Simulation summary

Within r2SCAN-D4//ωB97X-D3(BJ), the gas-phase dissociative electron attachment e⁻ + MeCp → C6H6⁻ (SMILES CC1=CC=C[C]1) + H (parent molecule: methylcyclopentadienyl radical) (remark: not checked against measurements) is found to have a thermodynamic threshold energy at 0 K of 3.14 eV. Within DFT (LDA), polar orthorhombic Hf0.5Zr0.5O2 with Ti substituting for 3.12% of the cations (zero external stress, random alloy modelled by one Zr16Hf15TiO64 SQS) (remark: not checked against measurements) is found to have a polycrystalline bulk modulus in the Hill approximation of 227 GPa and an isotropic aggregate shear modulus, (GV + GR)/2 of 114 GPa. An ordered monolayer of the thiol C4H10S (R-SH → RS* + H*, R = butyl, H* on a surface anion) on bare m-HfO2(-111) surface (grafting density 2.29 molecules/nm², 1 per simulation cell) was studied in r2SCAN+rVV10 on rev-vdW-DF2 geometries (remark: not checked against measurements), where its monolayer formation energy per molecule from the uncoated substrate and the vapor (negative values favorable) equals -2.06 eV. BaPtSb (P-6m2) (r2SCAN-relaxed structure) was studied in r2SCAN + Boltzmann transport with a constant relaxation time (remark: this method missed its lab check on Hall coefficients for a constant mean free path; without dispersion, so weakly bound layers or chains may lie too far apart; so anisotropic that a polycrystal's value can lie far from the mean), where its normal Hall coefficient at 295 K (low field along a, negative for n-type conduction) equals 3.59 ×10⁻¹⁰ m³/C, its normal Hall coefficient at 295 K in a weak magnetic field parallel to c (negative for n-type conduction) equals 6.78 ×10⁻¹⁰ m³/C and its ordinary Hall coefficient R0 in the weak-field limit at 295 K, averaged over directions (negative for electron-like carriers) equals 4.65 ×10⁻¹⁰ m³/C.